Simulation summary

We ran G0W0 from PBEsol on ZrFeCo (Imma, No. 74) and found that its τe at 2 eV (G₀W₀, PBEsol starting point) is 3.2 fs, its electron IMFP at 2 eV from PBEsol-based G0W0 is 1.0 nm, its electron IMFP at 5 eV from PBEsol-based G0W0 is 0.6 nm, its inelastic lifetime τ of 2 eV holes from PBEsol-based G0W0 is 3.1 fs, its PBEsol+G₀W₀ inelastic mean free path (IMFP) of 2 eV holes is 0.5 nm and its λ_maj/λ_min for 2 eV electrons (G0W0/PBEsol) is 2.21.
We ran G0W0 from PBEsol on tetragonal Heusler Rh2FeSn and found that its τe at 2 eV (G₀W₀, PBEsol starting point) is 3.3 fs, its electron IMFP at 2 eV from PBEsol-based G0W0 is 3.0 nm, its electron IMFP at 5 eV from PBEsol-based G0W0 is 1.4 nm, its inelastic lifetime τ of 2 eV holes from PBEsol-based G0W0 is 4.4 fs, its PBEsol+G₀W₀ inelastic mean free path (IMFP) of 2 eV holes is 1.0 nm and its λ_maj/λ_min for 2 eV electrons (G0W0/PBEsol) is 5.5.
When Co3B (Pnma) is calculated with G0W0 from PBEsol, the τe at 2 eV (G₀W₀, PBEsol starting point) is 2.8 fs, the electron IMFP at 2 eV from PBEsol-based G0W0 is 1.1 nm, the electron IMFP at 5 eV from PBEsol-based G0W0 is 0.6 nm, the inelastic lifetime τ of 2 eV holes from PBEsol-based G0W0 is 2.1 fs, the PBEsol+G₀W₀ inelastic mean free path (IMFP) of 2 eV holes is 0.2 nm and the λ_maj/λ_min for 2 eV electrons (G0W0/PBEsol) is 4.54.
We ran G0W0 from PBEsol on Ni2B (dinickel boride) (I4/mcm, No. 140) (start: PBEsol) and found that its τe at 2 eV (G₀W₀, PBEsol starting point) is 5.7 fs, its electron IMFP at 2 eV from PBEsol-based G0W0 is 3.2 nm, its inelastic lifetime τ of 2 eV holes from PBEsol-based G0W0 is 2.0 fs, its PBEsol+G₀W₀ inelastic mean free path (IMFP) of 2 eV holes is 0.3 nm and its electron IMFP at 5 eV from PBEsol-based G0W0 is 1.3 nm.
We ran G0W0 from PBEsol on Y3HfN4 (Cmmm, No. 65) (start: PBEsol) and found that its τe at 2 eV (G₀W₀, PBEsol starting point) is 7.4 fs, its electron IMFP at 2 eV from PBEsol-based G0W0 is 5.6 nm, its inelastic lifetime τ of 2 eV holes from PBEsol-based G0W0 is 26.8 fs, its PBEsol+G₀W₀ inelastic mean free path (IMFP) of 2 eV holes is 11.0 nm and its electron IMFP at 5 eV from PBEsol-based G0W0 is 1.4 nm.
We ran G0W0 from PBEsol on V4AlSn (Cmmm, No. 65) (start: PBEsol) and found that its τe at 2 eV (G₀W₀, PBEsol starting point) is 5.8 fs, its electron IMFP at 2 eV from PBEsol-based G0W0 is 1.37 nm, its inelastic lifetime τ of 2 eV holes from PBEsol-based G0W0 is 3.3 fs, its PBEsol+G₀W₀ inelastic mean free path (IMFP) of 2 eV holes is 0.9 nm and its electron IMFP at 5 eV from PBEsol-based G0W0 is 0.8 nm.
When ScRu6P4 (P-6m2) (start: PBEsol) is calculated with G0W0 from PBEsol, the τe at 2 eV (G₀W₀, PBEsol starting point) is 9.2 fs, the electron IMFP at 2 eV from PBEsol-based G0W0 is 1.3 nm, the inelastic lifetime τ of 2 eV holes from PBEsol-based G0W0 is 3.9 fs, the PBEsol+G₀W₀ inelastic mean free path (IMFP) of 2 eV holes is 0.7 nm and the electron IMFP at 5 eV from PBEsol-based G0W0 is 0.6 nm.
When TiCd (P4/nmm, No. 129) (start: PBEsol) is calculated with G0W0 from PBEsol, the τe at 2 eV (G₀W₀, PBEsol starting point) is 3.8 fs, the electron IMFP at 2 eV from PBEsol-based G0W0 is 1.1 nm, the inelastic lifetime τ of 2 eV holes from PBEsol-based G0W0 is 3.4 fs, the PBEsol+G₀W₀ inelastic mean free path (IMFP) of 2 eV holes is 1.4 nm and the electron IMFP at 5 eV from PBEsol-based G0W0 is 0.9 nm.